Calculated properties

amorphous In75Hf20Ga5 oxide | r²SCAN+rVV10 (remark: a learned potential made the glass) | high-frequency dielectric constant ε<sub>∞</sub> 4.37 | static dielectric constant 17.5
a-As<sub>8</sub>Ge<sub>17</sub>Se<sub>60</sub>Si<sub>15</sub> | r²SCAN+rVV10 (remark: a learned potential made the glass) | high-frequency dielectric constant ε<sub>∞</sub> 6.26 | static dielectric constant 8.82
a-Bi<sub>0.58</sub>Nb<sub>0.35</sub>Ti<sub>0.07</sub>O<sub>1.885</sub> | r²SCAN+rVV10 (remark: a learned potential made the glass) | high-frequency dielectric constant ε<sub>∞</sub> 5.11 | static dielectric constant 33.4
amorphous Al73Si16Ti11 oxide | r²SCAN+rVV10 (remark: a learned potential made the glass) | high-frequency dielectric constant ε<sub>∞</sub> 2.91 | static dielectric constant 9.14
a-Ge<sub>36</sub>Se<sub>32</sub>Te<sub>32</sub> | r²SCAN+rVV10 (remark: a learned potential made the glass) | high-frequency dielectric constant ε<sub>∞</sub> 10.7 | static dielectric constant 18.2
amorphous Si57Al26Zr11B6 oxynitride with 45% N | r²SCAN+rVV10 (remark: a learned potential made the glass) | high-frequency dielectric constant ε<sub>∞</sub> 3.43 | static dielectric constant 8.64
a-SiBO<sub>x</sub>N<sub>y</sub> (Si:B = 76:24, O:N = 50:50) | r²SCAN+rVV10 (remark: a learned potential made the glass) | high-frequency dielectric constant ε<sub>∞</sub> 3.11 | static dielectric constant 5.91
amorphous Si90Mg10 oxynitride with 16% N | r²SCAN+rVV10 (remark: a learned potential made the glass) | high-frequency dielectric constant ε<sub>∞</sub> 2.55 | static dielectric constant 5.40
amorphous Zn75Hf25 oxide | r²SCAN+rVV10 (remark: a learned potential made the glass) | high-frequency dielectric constant ε<sub>∞</sub> 4.16 | static dielectric constant 16.3
a-SiCaO<sub>x</sub>N<sub>y</sub> (Si:Ca = 58:42, O:N = 82:18) | r²SCAN+rVV10 (remark: a learned potential made the glass) | high-frequency dielectric constant ε<sub>∞</sub> 2.90 | static dielectric constant 8.99
a-As<sub>30</sub>Ge<sub>35</sub>S<sub>35</sub> | r²SCAN+rVV10 (remark: a learned potential made the glass) | high-frequency dielectric constant ε<sub>∞</sub> 10.5 | static dielectric constant 14.7
a-AlHfO<sub>x</sub>N<sub>y</sub> (Al:Hf = 53:47, O:N = 58:42) | r²SCAN+rVV10 (remark: a learned potential made the glass) | high-frequency dielectric constant ε<sub>∞</sub> 4.63 | static dielectric constant 17.8
a-SiMgO<sub>x</sub>N<sub>y</sub> (Si:Mg = 53:47, O:N = 57:43) | r²SCAN+rVV10 (remark: a learned potential made the glass) | high-frequency dielectric constant ε<sub>∞</sub> 3.18 | static dielectric constant 8.98
amorphous Si51H49 at 1.760 g/cm³ | r²SCAN+rVV10 (remark: a learned potential made the glass) | high-frequency dielectric constant ε<sub>∞</sub> 7.43 | static dielectric constant 9.12
a-SiAlMgBO<sub>x</sub>N<sub>y</sub> (Si:Al:Mg:B = 61:15:13:11, O:N = 55:45) | r²SCAN+rVV10 (remark: a learned potential made the glass) | high-frequency dielectric constant ε<sub>∞</sub> 3.13 | static dielectric constant 8.10
a-Al<sub>0.61</sub>Mg<sub>0.31</sub>Si<sub>0.08</sub>O<sub>1.385</sub> | r²SCAN+rVV10 (remark: a learned potential made the glass) | high-frequency dielectric constant ε<sub>∞</sub> 2.78 | static dielectric constant 9.10
a-In<sub>0.92</sub>Mg<sub>0.08</sub>O<sub>1.46</sub> | r²SCAN+rVV10 (remark: a learned potential made the glass) | high-frequency dielectric constant ε<sub>∞</sub> 4.49 | static dielectric constant 17.1
a-SiAlHfO<sub>x</sub>N<sub>y</sub> (Si:Al:Hf = 40:31:29, O:N = 50:50) | r²SCAN+rVV10 (remark: a learned potential made the glass) | high-frequency dielectric constant ε<sub>∞</sub> 4.06 | static dielectric constant 10.9
a-Ge<sub>12</sub>Sb<sub>14</sub>Se<sub>46</sub>Si<sub>28</sub> | r²SCAN+rVV10 (remark: a learned potential made the glass) | high-frequency dielectric constant ε<sub>∞</sub> 8.11 | static dielectric constant 10.7
a-B<sub>0.7</sub>Ca<sub>0.3</sub>O<sub>1.35</sub> | r²SCAN+rVV10 (remark: a learned potential made the glass) | high-frequency dielectric constant ε<sub>∞</sub> 2.60 | static dielectric constant 7.23
amorphous Ta93Lu7 oxide | r²SCAN+rVV10 (remark: a learned potential made the glass) | high-frequency dielectric constant ε<sub>∞</sub> 4.28 | static dielectric constant 18.5
amorphous La59Hf31Zr5Te5 oxide | r²SCAN+rVV10 (remark: a learned potential made the glass) | high-frequency dielectric constant ε<sub>∞</sub> 4.27 | static dielectric constant 23.6
a-Sn<sub>0.62</sub>Ge<sub>0.16</sub>In<sub>0.11</sub>Zn<sub>0.11</sub>O<sub>1.835</sub> | r²SCAN+rVV10 (remark: a learned potential made the glass) | high-frequency dielectric constant ε<sub>∞</sub> 4.15 | static dielectric constant 13.7
a-In<sub>0.5</sub>Ge<sub>0.3</sub>Si<sub>0.2</sub>O<sub>1.75</sub> | r²SCAN+rVV10 (remark: a learned potential made the glass) | high-frequency dielectric constant ε<sub>∞</sub> 3.51 | static dielectric constant 11.4